First-principles data

Q: What does r2SCAN+rVV10 give for the reaction Hf(NEtMe)4 → C12H31HfN4* + H* (by C-H scission; Hf(NEtMe)4 = tetrakis(ethylmethylamido)hafnium) at a full inhibitor layer of acetylacetone (enol) (bound by Hacac → C5H7O2* + ½ H2; 2.7 per nm²), less one molecule per cell, on bare W(110) (1.48 nm² cell) (remark: an unconfirmed saddle)?
A: The net Bader charge of the reacting W atom at the TS is 0.24 e, the net Bader charge of the reacting C atom at the TS is 0.27 e and the net Bader charge of the reacting H atom at the TS is -0.21 e.